First-principles data

[r²SCAN] BaSr2Mn2O8 (R3m): conduction-band effective mass = 2.02 m_e
[r²SCAN] LuRhPt (Imma): mean atomic volume = 17.5 Å3/atom
[LDA] Mo2IrRu5Al4 (I4/mmm) (remark: doubtful: it includes the strain energy of another functional's geometry): energy of mixing ΔE_mix (reference states: MoIr3Al2 and MoRu3Al2, both in space group P4/mmm) = -25.81 meV per atom
[N12] cadmium carbodiimide (CdCN2) (R-3m), sheared by +4.5% between the [0001] and [11-20] axes: lowest q = 0 optical phonon frequency ν_opt (minus sign if imaginary) = 171.9 cm⁻¹
[r²SCAN] L21 Co2FeAl: mean atomic volume = 11.3 Å3/atom
[r2SCAN+SOC] AlTiPt6 (P4/mmm): computed bandgap = 0.00 eV
[GGA-PBEsol] Sr2PCl (R-3m): θ_D from elastic constants = 264.3 K
[PET-MAD-S 1.6 (machine-learned potential)] Zr3NbN2 (Amm2) (remark: without LO-TO splitting): maximum zone-center phonon frequency (no LO-TO splitting) = 545 cm⁻¹
[GGA-PBEsol] NiHfN2 (I41/amd) (remark: not the ground state; doubtful): stiffness matrix element C33 = 428.5 GPa, stiffness matrix element C44 = 72.18 GPa, VRH Poisson's ratio = 0.350, polycrystalline P-wave velocity = 5.932 km/s, transverse sound velocity v_t of the polycrystalline aggregate = 2.850 km/s, θ_D from elastic constants = 440.9 K
[LDA] Pd2AgGa2 (P-3m1): mean atomic volume = 16.2 Å3/atom
[r2SCAN+rVV10] SrCoS2O8 (C2/m) (remark: doubtful): direction-averaged hole mass m_h (harmonic mean) = 7.981 m_e
[GGA-PBEsol] NiInGe (F-43m): θ_D from elastic constants = 267.7 K
[MS-PBEl] CSi3 (R3m): electronic DOS in a window of about ±0.2 eV centered on the Fermi energy = 0.151 states/eV per atom, Fermi velocity averaged over the Fermi surface = 6.106 10⁵ m/s
[HISS] In3Ga2P3As2 (Imm2), under biaxial strain of +2% in the (001) plane, other dimensions fixed: computed E_g (direct) = 1.393 eV, strain energy per atom = 10.02 meV per atom, average of the two in-plane principal stresses (tension taken as positive) = 3.188 GPa
[rVV10] Sn3Ge2S10 (P-3m1): computed bandgap = 0.40 eV
[r²SCAN] PbGe7 (I-42m): lowest q = 0 optical phonon frequency ν_opt (minus sign if imaginary) = 59.64 cm⁻¹
[HSE] K4Cu4SeS3 (Imm2): ω_max(Γ) of the simulation cell = 300.7 cm⁻¹, energy of mixing ΔE_mix (reference states: KCuSe and KCuS, both in space group P63/mmc) = 3.900 meV per atom
[HSE12s+SOC] bismuth orthoniobate (BiNbO4) (P2/c) (remark: doubtful): conduction-band effective mass = 1.41 m_e
[GGA-PBEsol] CaPtZnAl2 (I4mm): lowest q = 0 optical phonon frequency ν_opt (minus sign if imaginary) = 98.89 cm⁻¹, ρ_ph(300 K) in the ab plane = 12.73 uOhm cm, ρ_c (phonon-limited, 300 K) = 18.53 uOhm cm, EPC constant λ = 0.459, electron MFP at 300 K = 7.959 nm
[TASK] Cd3ZnS4 (Pmm2): computed bandgap = 2.77 eV
[GGA-PBEsol] Ga3P2As (Imm2): transverse sound velocity v_t of the polycrystalline aggregate = 3.296 km/s, θ_D from elastic constants = 395.1 K
[GGA-PBEsol] CaInAlTe4 (P4/nbm): stiffness matrix element C13 = 14.03 GPa, stiffness matrix element C33 = 71.01 GPa, stiffness matrix element C44 = 15.02 GPa, VRH Poisson's ratio = 0.266, polycrystalline P-wave velocity = 3.074 km/s, transverse sound velocity v_t of the polycrystalline aggregate = 1.735 km/s
[PBEsol+D3] Cs2SiGeH6 (Pm): heat of formation = -0.19 eV per atom
[HSE] Ga3BP4 (R3m), at a pressure of 10 GPa: computed bandgap = 1.40 eV